Simulation summary

Compound & Space group & Case & Method & Ionization potential [eV] \\
\hline
trigonal WSSe & P$\bar{3}$m1, #164 & free-standing 2D crystal, 4-layer stack & RPBE & 5.1 \\
monoclinic GeSi$_{2}$N$_{4}$ & P2$_{1}$/m, #11 & (010) facet, slab thickness = 7.4 Å & GGA-PBEsol & 5.9 \\
ScGaN2 & R-3m & (10-10) surface, 3.6 Å film & optB88-vdW & 4.7 \\
rhombohedral MgZnSSe & R3m, #160 & (11$\bar{2}$0) facet, slab thickness = 8.1 Å & GGA-PBE & 6.1 \\